We ran HSE03 on tetragonal U₃Si (101) (t_film = 4.8 Å) (remark: doubtful: it includes the strain energy of another functional's geometry) and found that its surface energy γ is 1.67 J m-2.
When a neutral Al-site vacancy (site 3 of 3) in GaAlAs₂ in P3m1, trigonal (relative to the pure elements, supercell of 36 atoms) is calculated with r²SCAN (remark: doubtful), the formation energy E_f is 4.44 eV.